## Cd6S4SeTe (space group P3m1)
Stillinger-Weber (force field) results
arithmetic mean of the Voigt and Reuss shear moduli: 33.97 GPa
Hill Young's modulus EH: 84.95 GPa
single-crystal elastic constant C11: 103.4 GPa
single-crystal elastic constant C12: 35.17 GPa
single-crystal elastic constant C13: 31.21 GPa
single-crystal elastic constant C33: 108.8 GPa

## Ga2GeSiO7 (space group Cm)
SevenNet-0+D3(BJ) (machine-learned potential) results
E_form: -2.10 eV atom⁻¹

## In2AsBi (space group P-4m2)
PET-MAD-S 1.6 (machine-learned potential) results
arithmetic mean of the Voigt and Reuss shear moduli: 17.62 GPa
Hill Young's modulus EH: 47.69 GPa
single-crystal elastic constant C11: 83.27 GPa
single-crystal elastic constant C12: 51.02 GPa
single-crystal elastic constant C13: 39.99 GPa
single-crystal elastic constant C33: 65.85 GPa

## YCeAg2Se4 (space group C2/m), with the lattice vectors of Na2CeYSe4
PBEsol results
mean nearest-neighbour (NN) spacing: 2.695 angstrom
average of the 6 shortest interatomic distances from the Ag site: 3.070 angstrom